Simulation summary

tetragonal Y-Pt-Ga compound YPt6Ga [P4/mmm], neutral Pt vacancy (V(Pt)) (next to 8 Pt and 4 Y), calculated in a cell of 32 atoms; HISS; density of states within about 0.4 eV of the Fermi level: 0.466 states/eV per atom
tetragonal hafnium silicide (Hf3Si2) [P4/mbm], (100) facet, t_film = 17.4 Å; LDA (remark: doubtful: it includes the strain energy of another functional's geometry); surface energy: 2.66 J/m2
hexagonal titanium gold arsenide (Ti6AuAs2) [P-62m]; PBEsol; density of states within about 0.2 eV of the Fermi level: 0.703 states/eV per atom; shear modulus (Hill average): 74.05 GPa; Young's modulus (Hill average): 190.5 GPa; elastic constant C11: 254.0 GPa; elastic constant C12: 111.3 GPa; elastic constant C13: 104.0 GPa
KPO2F2 [Pnma], neutral P vacancy, 24-atom cell, from the pure elements; r2SCAN; formation energy: 10.68 eV